Simulation summary

Formula  Symmetry  System  Method  Remark  Result
zircon-type hafnium orthosilicate  -  defect pair of an aluminum dopant on a silicon site and a fluorine dopant on an oxygen site (AlSi–FO), charge state 0  r2SCAN  -  q_Bader(O) for one atom 3.2 Å from the defect center -1.49 e; q_Bader(Hf) for one atom 3.5 Å from the defect center 2.73 e; avg. Bader charge (2 O sites, 3.7 Å from defect center) -1.48 e; avg. Bader charge (2 Hf sites, 3.9 Å from defect center) 2.73 e; q_Bader(O) for one atom 4.1 Å from the defect center -1.48 e; q_Bader(O) for one atom 4.9 Å from the defect center -1.47 e
Ir(CH2CHCH2)3* dissociation to Ir(CH2CHCH2)2(CH2CCH2)* + H* on CO/Ir(211) with 7.7 CO species/nm²  -  surface cell area 1.82 nm²  rev-vdW-DF2  -  C–H distance in the transition state, breaking bond 1.49 Å; modulus of the imaginary harmonic frequency of the transition structure on a rigid slab 761 cm⁻¹; net Bader charge on the adsorbate in the activated complex 0.13 e; zero-point energy contribution to the forward activation barrier -0.19 eV
zirconium trialuminide  I4/mmm  free-standing 0.94 nm diameter [100] nanowire, Strukturbericht D0₂₃, 16 atoms per translational repeat, stoichiometry Al12Zr4  r2SCAN  this method missed its lab check on elements' work functions; magnetic here, unlike the bulk, perhaps spuriously  work function Φ 3.78 eV
amorphous InGaZnO4 (cooled at 3 K/ps)  -  Ga atom (neighbours O at 1.87, 1.91, 1.92 and 1.99 Å; H at 1.80 Å; nearest metal Zn at 2.84 Å; 1.8 Å from the defect) at interstitial H (charge -1; as H on metal; nearest metals Ga at 1.8 Å, In at 1.9 Å, Ga at 2.6 Å, In at 2.8 Å and Zn at 3.5 Å)  r2SCAN  such values missed their lab check; a learned potential made the glass; usually not the lowest form at this charge; includes a lasting rearrangement of the glass  C_Q(⁷¹Ga) 11.9 MHz; electric field gradient asymmetry parameter 0.73
Cl-Si(100) surface (2×1, 1 Cl on each dimer atom)  -  etch step (*Si)2(*SiCl)SiCl + CF3(g) → (*Si)(*SiCl)SiCl(CF3) + *Si• (CF3• breaking the Si-Si back bond), 1.18 nm² surface cell  r2SCAN+rVV10  -  new Si-C bond length in the product 1.97 Å
gas-phase ion-pair formation e⁻ + MnEt(CO)4 → MnEt(CO)3⁻ + CO⁺ + e⁻  -  -  ωB97M-V//ωB97X-D3(BJ)  not checked against measurements; the double hybrid and the other functionals disagree  0 K thermochemical threshold energy 14.22 eV
Al/Cu-terminated η2-CuAl(001) (axes b < c < a) with adsorbed cyclo[CHCHCHCHCHCHCHCH]  -  -  RPBE//rev-vdW-DF2  the same calculation in rev-vdW-DF2 missed its lab check  adsorption energy ΔE_ads (exothermic negative) -1.18 eV; formation energy (reference species: CH4(g), H2(g)) 10.32 eV
anatase titania  I4_1/amd  scandium dopant on a titanium site (ScTi), charge 0, spin 1/2, about C2v symmetry, nucleus: Sc with 6 O at 2.03 to 2.24 Å, part of the defect, 2.24 Å from the atom with the most spin  PBEsol on HSE06 geometries  a lower, rearranged state exists  N↑ − N↓ in the atom's Voronoi cell -0.003 electrons
the reaction Al(dmap)(CH3)2* → Al(CH3)2* + dmap* on Cu(111)  -  dmap: 1-dimethylamino-2-propoxide  rev-vdW-DF2  DFT didn't follow the whole path  Al–O distance in the transition state, breaking bond 2.96 Å; modulus of the imaginary harmonic frequency of the transition structure on a rigid slab 100 cm⁻¹; net Bader charge on the adsorbate in the activated complex -0.04 e; zero-point energy contribution to the forward activation barrier -0.05 eV
C2H5* → C2H4* + H*, Al/Cu-terminated θ-CuAl2(101)  -  -  rev-vdW-DF2  not checked against measurements  ΔrE for separately adsorbed species 0.65 eV
monoclinic hafnia  -  defect pair of a magnesium dopant on a hafnium site and a nitrogen dopant on an oxygen site (MgHf–NO), charge 0, spin 1/2, on the O site with 3 Hf at a mean 2.08 Å, about C1 symmetry, nucleus: Mg with 6 O at 2.01 to 2.29 Å and 1 N at 2.37 Å, part of the defect, 2.37 Å from the atom with the most spin  DD-PBE0 on HSE06 geometries  the isotropic part lacks core polarization  isotropic part of the ²⁵Mg hyperfine tensor 2.96 MHz; ²⁵Mg axial hyperfine parameter b (A∥ = a + 2b) -0.31 MHz
Mg_2 cluster adsorbed on Ru(0001)  -  most stable cluster geometry obtained, surface reaction not included  RPBE  the same calculation in r2SCAN+rVV10 missed its lab check  energy gain per atom on clustering of isolated adatoms (positive if clustering is favourable) -0.03 eV; energy cost of splitting off one atom as an isolated adatom -0.07 eV; E/atom above the bulk metal -0.61 eV; average binding energy per atom of the supported cluster, free-atom reference (positive = bound) 1.94 eV
tantalum monocarbide  Fm-3m  vacancy-mediated rhodium diffusion, occupying the C lattice site, associated with a missing C atom  RPBE on r2SCAN geometries  not checked against measurements  solute–vacancy binding energy (positive = attractive) 0.14 eV
single Fe adatom at an A step (with a square microfacet) of Rh(111)  -  -  transition-state theory on RPBE with PBEsol's prefactor  the same calculation in r2SCAN+rVV10 missed its lab check on barriers  per-path rate constant for adatom hopping on the terrace at 25 °C 2.2e+09 s⁻¹; per-path rate constant for adatom hopping on the terrace at 100 °C 9.3e+09 s⁻¹; per-path rate constant for adatom hopping on the terrace at 250 °C 4.8e+10 s⁻¹; per-path rate constant for adatom hopping on the terrace at 400 °C 1.2e+11 s⁻¹
amorphous In-Zn mixed oxide with a molar In-to-Zn ratio of 2:1  -  O atom (bonded to 2 In and 1 Zn; to 2 In and 2 Zn without the defect; 3.45 Å from the defect) at two interstitial H from a split H2 (charge 0; as one H on metal and a hydroxyl; the metals nearest to either H are Zn at 1.7 Å, In at 2.1 Å, In at 2.6 Å, In at 2.8 Å and In at 2.9 Å)  r2SCAN  such values missed their lab check; a learned potential made the glass  ¹⁷O NMR quadrupolar coupling parameter C_Q 3.90 MHz; electric field gradient asymmetry parameter 0.18
polar o-Hf0.5Zr0.5O2 with 6.25% of the cations replaced by Ca and 3.12% of the O sites left vacant as compensation  -  Hf15Zr15Ca2O62 SQS supercell, one configuration, matched to the polar phase's (001) plane at 0% biaxial strain, own lowest-energy orientation  HSE06 on r2SCAN+rVV10 geometries  not checked against measurements  energy above the polar Pca2_1 film 0.0 meV per formula unit